## Ge4SSeTe2 in No. 12, at 2 GPa
LDA results
first-shell Se bond distance (max.): 2.749 Å
ΔV/V0: -2.840 %

## TaNSe in No. 14, uniaxially strained by -0.8% along [010]
r²SCAN results
first-shell Se bond distance (max.): 3.514 Å

## PbCd3S2Se2 in No. 8, ε_biax = -2% in the (100) plane
GGA-PBEsol results
first-shell Se bond distance (max.): 2.933 Å

## alpha-SnSe, uniaxially strained by +0.5% along [100]
rev-vdW-DF2 results
first-shell Se bond distance (max.): 2.838 Å
average strain perpendicular to the loading direction: -0.078 %